Task: estimate the HSE06 result for a substitutional vanadium impurity at the Al site in 2H-AlN (charge -1, spin 3/2, about C1 symmetry, nucleus: Al with 4 N at 1.86 to 1.91 Å, 3.03 Å from the atom with the most spin) (remark: the isotropic part lacks core polarization).
Answer: isotropic hyperfine parameter a for ²⁷Al 4.71 MHz and ²⁷Al anisotropic hyperfine constant b (A∥ = a + 2b) 0.66 MHz

Q: What does r2SCAN on HSE06 geometries give for Si on Al's site next to Si on Al's site in theta-Al2O3 (C2/m) (charge +1, spin 1/2, on the Al site with 4 O at a mean 1.77 Å and the Al site with 4 O at a mean 1.77 Å, about Cs symmetry, nucleus: Al with 6 O at 1.86 to 2.00 Å, 3.31 Å from the atom with the most spin) (remark: this charge is never the stable one; the isotropic part lacks core polarization)?
A: The isotropic hyperfine parameter a for ²⁷Al is 75.5 MHz and the ²⁷Al anisotropic hyperfine constant b (A∥ = a + 2b) is 4.09 MHz.